Q: What does PBEsol ΔSCF on r²SCAN+rVV10 geometries give for a C atom (in C2H3O2; bonded to 2 O and C) of reacted acetic acid (split into C2H3O2 (on Hf) and H (on O)) on bare a-HfO2 (areal coverage of 0.84 per square nanometer) (remark: its lab check passed, but had no case like this; one small patch, and a learned potential made the glass; other products may be lower; less sure, as electrons probably drifted into a level that the hole pulls down)?
A: The binding energy Eb of the carbon 1s level with respect to the vacuum level of the surface without adsorbates (calibrated to one measured line) is 293.82 eV.